Simulation summary

Formula, Space group, Method, Work function [eV]
(10-13)-oriented YHf2N3 surface, "P-3m1, no. 164", r2SCAN meta-GGA, 2.46